Computed values

* amorphous Ga-Zn oxide (Ga:Zn = 1:1), Ga atom (bonded to 4 O; 3.59 Å from the defect) at interstitial H (charge -1; as a hydroxyl; nearest metals Ga at 2.5 Å, Zn at 2.6 Å, Zn at 2.7 Å, Ga at 2.7 Å and Ga at 3.6 Å): LAK on r²SCAN geometries (remark: such values missed their lab check; a learned potential made the glass; metals trap two of the electrons; includes a lasting rearrangement of the glass) nuclear quadrupole coupling constant C_Q of ⁷¹Ga -16.3 MHz
* amorphous InGaZnO4 (cooled at 270 K/ps), Ga atom (bonded to 4 O; 3.21 Å from the defect) at an O vacancy with one H 3.6 Å away (charge -1; as H on metal; the missing O was bonded to 2 In and 1 Ga; the metals nearest to the vacant site are Zn at 1.5 Å, In at 1.9 Å, Zn at 2.1 Å, Zn at 2.6 Å and Ga at 3.0 Å): r²SCAN (remark: such values missed their lab check; a learned potential made the glass; metals trap two of the electrons, and in HSE06 such forms are almost never as stable as charge +1; includes a lasting rearrangement of the glass) nuclear quadrupole coupling constant C_Q of ⁷¹Ga 20.4 MHz, EFG tensor asymmetry 0.73
* Ga2O3 in the amorphous phase, Ga atom (bonded to 4 O and 1 H; to 5 O without the defect; 1.92 Å from the defect) at an O vacancy holding two H (charge +2; as one H on metal and a hydroxyl; the missing O was bonded to 3 Ga; nearest metals Ga at 1.7 Å, Ga at 2.1 Å, Ga at 2.9 Å, Ga at 3.3 Å and Ga at 3.4 Å): HSE06 on r²SCAN geometries (remark: such values missed their lab check; a learned potential made the glass) nuclear quadrupole coupling constant C_Q of ⁷¹Ga 29.4 MHz
* amorphous In-Ga-Zn oxide (In:Ga:Zn = 2:1:2), Ga atom (bonded to 5 O at 1.88 to 2.06 Å), defect-free, quenched sample 7: HSE06 on r²SCAN geometries (remark: such values missed their lab check; a learned potential made the glass) nuclear quadrupole coupling constant C_Q of ⁷¹Ga -17.6 MHz
* amorphous Ga-Zn oxide (Ga:Zn = 2:1), Ga atom (bonded to 4 O; 3.90 Å from the defect) at an O vacancy holding two H (charge +2; as one H on metal and a hydroxyl; the missing O was bonded to 2 Ga and 2 Zn; nearest metals Ga at 1.9 Å, Zn at 1.9 Å, Ga at 2.4 Å, Zn at 2.5 Å and Zn at 3.3 Å): r²SCAN (remark: such values missed their lab check; a learned potential made the glass) nuclear quadrupole coupling constant C_Q of ⁷¹Ga 23.9 MHz, EFG tensor asymmetry 0.24
* amorphous In-Ga-Zn oxide (In:Ga:Zn = 1:2:1), Ga atom (bonded to 4 O at 1.82 to 1.91 Å), defect-free, quenched sample 5: r²SCAN (remark: such values missed their lab check; a learned potential made the glass) nuclear quadrupole coupling constant C_Q of ⁷¹Ga 11.9 MHz, EFG tensor asymmetry 0.85
* amorphous gallium-zinc oxide (5:1 Ga:Zn), Ga atom (bonded to 4 O at 1.83 to 1.86 Å), defect-free, melt-quenched sample 3: r²SCAN (remark: such values missed their lab check; a learned potential made the glass) nuclear quadrupole coupling constant C_Q of ⁷¹Ga 3.9 MHz, EFG tensor asymmetry 0.33
* amorphous Ga-Zn oxide (Ga:Zn = 1:5), Ga atom (bonded to 4 O at 1.82 to 1.88 Å) (the higher in coupling of 2 such), defect-free, quenched sample 7: r²SCAN (remark: such values missed their lab check; a learned potential made the glass) nuclear quadrupole coupling constant C_Q of ⁷¹Ga 13.5 MHz, EFG tensor asymmetry 0.79
* amorphous indium-gallium oxide (1:2 In:Ga), Ga atom (bonded to 4 O; 3.01 Å from the defect) at interstitial H (charge -1; as H on metal; nearest metals Ga at 1.6 Å, Ga at 2.0 Å, Ga at 2.9 Å, Ga at 3.0 Å and In at 3.1 Å): HSE06 on r²SCAN geometries (remark: such values missed their lab check; a learned potential made the glass; usually not the lowest form at this charge) nuclear quadrupole coupling constant C_Q of ⁷¹Ga 13.2 MHz
* amorphous indium gallium zinc oxide with an atomic ratio of In:Ga:Zn = 1:4:1, Ga atom (bonded to 5 O; 3.91 Å from the defect) at an O vacancy (charge 0; the missing O was bonded to 3 Ga; nearest metals Ga at 1.5 Å, Ga at 1.6 Å, Ga at 2.6 Å, Ga at 3.5 Å and Zn at 3.5 Å): r²SCAN (remark: such values missed their lab check; a learned potential made the glass) nuclear quadrupole coupling constant C_Q of ⁷¹Ga 21.4 MHz, EFG tensor asymmetry 0.35
* amorphous indium-gallium oxide (1:1 In:Ga), Ga atom (neighbours O at 1.85, 1.86, 2.04 and 2.12 Å; H at 1.67 Å; nearest metal Ga at 3.10 Å; 1.67 Å from the defect) at an O vacancy holding two H (charge +2; as one H on metal and a hydroxyl; the missing O was bonded to 2 In and 2 Ga; nearest metals Ga at 2.0 Å, In at 2.3 Å, Ga at 2.3 Å, In at 3.0 Å and In at 3.3 Å): HSE06 on r²SCAN geometries (remark: such values missed their lab check; a learned potential made the glass; the sign means little, as η is near 1) nuclear quadrupole coupling constant C_Q of ⁷¹Ga 26.6 MHz, EFG tensor asymmetry 0.93
* amorphous indium-gallium oxide (1:5 In:Ga), Ga atom (bonded to 5 O at 1.86 to 1.98 Å) (the higher in coupling of 2 such), defect-free, melt-quenched sample 7: HSE06 on r²SCAN geometries (remark: such values missed their lab check; a learned potential made the glass) nuclear quadrupole coupling constant C_Q of ⁷¹Ga -14.2 MHz
* amorphous In-Ga-Zn oxide (In:Ga:Zn = 3:1:1), Ga atom (bonded to 5 O; to 4 O without the defect; 2.40 Å from the defect) at interstitial H (charge -1; as a hydroxyl; nearest metals Ga at 2.4 Å, Ga at 2.4 Å, In at 3.0 Å, In at 3.0 Å and Zn at 3.3 Å): HSE06 on r²SCAN geometries (remark: such values missed their lab check; a learned potential made the glass; metals trap two of the electrons, and in HSE06 such forms are almost never as stable as charge +1; includes a lasting rearrangement of the glass) nuclear quadrupole coupling constant C_Q of ⁷¹Ga 8.1 MHz
* amorphous indium gallium zinc oxide with an atomic ratio of In:Ga:Zn = 3:2:1, Ga atom (bonded to 4 O at 1.81 to 1.87 Å), defect-free, melt-quenched sample 3: r²SCAN (remark: such values missed their lab check; a learned potential made the glass) nuclear quadrupole coupling constant C_Q of ⁷¹Ga -15.3 MHz, EFG tensor asymmetry 0.76
* amorphous In-Ga-Zn oxide (In:Ga:Zn = 2:1:1), Ga atom (bonded to 4 O; 3.63 Å from the defect) at an O vacancy with one H 2.3 Å away (charge -1; as H on metal; the missing O was bonded to 1 In, 1 Ga and 1 Zn; the metals nearest to the vacant site are Ga at 1.6 Å, In at 1.8 Å, Zn at 2.6 Å, Zn at 2.9 Å and Ga at 3.4 Å): r²SCAN (remark: such values missed their lab check; a learned potential made the glass; metals trap two of the electrons, and in HSE06 such forms are almost never as stable as charge +1) nuclear quadrupole coupling constant C_Q of ⁷¹Ga -10.5 MHz, EFG tensor asymmetry 0.31
* amorphous indium gallium zinc oxide with an atomic ratio of In:Ga:Zn = 2:3:1, Ga atom (bonded to 6 O at 1.92 to 2.26 Å), defect-free, melt-quenched sample 4: r²SCAN (remark: such values missed their lab check; a learned potential made the glass; the sign means little, as η is near 1) nuclear quadrupole coupling constant C_Q of ⁷¹Ga -11.6 MHz, EFG tensor asymmetry 0.96